{"compound": "orthorhombic scandium bismuth oxide (ScBiO4)", "space_group": "Cmmm", "method": "DFT (r2SCAN)", "remark": "doubtful: two programs disagree under PBEsol", "onset energy of strong light absorption (abs. coeff. 10/μm) [eV]": 2.587, "imaginary part of the refractive index at 193 nm": 1.456}
{"compound": "scheelite-type ZnSrF4", "system": "+1.5% biaxial strain in the (100) plane", "lab value": "unstrained ZnSrF4 (I41/a): refractive index 1.455 (at 589 nm)", "method": "hybrid DFT (HSE06)", "onset energy of strong light absorption (abs. coeff. 10/μm) [eV]": 8.395, "R at 589 nm [%]": 3.147, "refractive index at 589 nm": 1.431, "imaginary part of the refractive index at 589 nm": 0.000, "refractive index at 193 nm": 1.519, "imaginary part of the refractive index at 193 nm": 0.000}
{"compound": "OII-hafnium oxide", "lab value": "HfO2 (phase not stated): refractive index 1.95 (infrared)", "method": "DSH", "onset energy of strong light absorption (abs. coeff. 10/μm) [eV]": 7.178, "R at 589 nm [%]": 13.64, "refractive index at 589 nm": 2.171, "imaginary part of the refractive index at 589 nm": 0.000, "refractive index at 193 nm": 2.622, "imaginary part of the refractive index at 193 nm": 0.013}
{"compound": "monoclinic francium rubidium potassium chloride (FrRbK2Cl4)", "space_group": "P2/m", "method": "hybrid DFT (HSE06)", "onset energy of strong light absorption (abs. coeff. 10/μm) [eV]": 6.976, "R at 589 nm [%]": 4.707, "refractive index at 589 nm": 1.554, "imaginary part of the refractive index at 589 nm": 0.000, "refractive index at 193 nm": 1.811, "imaginary part of the refractive index at 193 nm": 0.089}
{"compound": "BeMg2SeTe2", "space_group": "Imm2", "system": "+2.4% biaxial strain in the (010) plane, other dimensions held", "method": "DFT-PBEsol", "onset energy of strong light absorption (abs. coeff. 10/μm) [eV]": 3.286, "R at 589 nm [%]": 23.54, "refractive index at 589 nm": 2.882, "imaginary part of the refractive index at 589 nm": 0.090, "refractive index at 193 nm": 1.462, "imaginary part of the refractive index at 193 nm": 2.354}
{"compound": "MoO3", "space_group": "P-421m", "lab value": "MoO3 (Pnma): refractive index 2.3", "method": "DFT-PBEsol", "onset energy of strong light absorption (abs. coeff. 10/μm) [eV]": 2.445, "R at 589 nm [%]": 26.13, "refractive index at 589 nm": 3.091, "imaginary part of the refractive index at 589 nm": 0.037, "refractive index at 193 nm": 1.858, "imaginary part of the refractive index at 193 nm": 1.320}
{"compound": "orthorhombic ordered Li4Sn0.5Ge0.5O4", "space_group": "Amm2", "system": "+1.5% shear strain between [010] and [001]", "method": "hybrid DFT (HSE06)", "onset energy of strong light absorption (abs. coeff. 10/μm) [eV]": 5.513, "R at 589 nm [%]": 6.637, "refractive index at 589 nm": 1.694, "imaginary part of the refractive index at 589 nm": 0.000, "refractive index at 193 nm": 1.921, "imaginary part of the refractive index at 193 nm": 0.385}
{"compound": "triclinic calcium lead oxide (CaPb2O5)", "space_group": "P-1", "method": "SCAN", "onset energy of strong light absorption (abs. coeff. 10/μm) [eV]": 2.004, "R at 589 nm [%]": 20.01, "refractive index at 589 nm": 2.493, "imaginary part of the refractive index at 589 nm": 0.516, "refractive index at 193 nm": 1.791, "imaginary part of the refractive index at 193 nm": 0.682}